First-principles data

1. VReS2Se2, nanosheet: DFT-PBEsol (remark: doubtful) electron affinity 4.60 eV
2. GeAsSe, nanosheet: DFT-PBEsol electron affinity 3.78 eV
3. molybdenum(IV) sulfide, nanosheet, strained +1% along both in-plane axes: rev-vdW-DF2 electron affinity 4.41 eV
4. Ge2SeTe, sheet, +2% biaxial strain in its plane: rev-vdW-DF2 electron affinity 3.95 eV
5. GST-124, nanosheet: DFT-PBEsol (remark: doubtful) electron affinity 4.18 eV
6. HAlO2, nanosheet, +2.4% in-plane uniaxial strain perpendicular to the shortest lattice vector: HSEsol (remark: doubtful: the run may have ended in a false, metastable or unconverged electronic or spin state) electron affinity 1.17 eV
7. indium monoiodide, nanosheet: DFT (LDA) electron affinity 3.01 eV
8. cadmium(II) iodide, nanosheet, strained +3% along both in-plane axes: DFT-r2SCAN electron affinity 3.87 eV